AlAs [#216], under uniaxial compression along [110], all other stress components relaxed by RPBE (remark: past the first instability in r2SCAN) => true compressive stress at 20% compression 20.3 GPa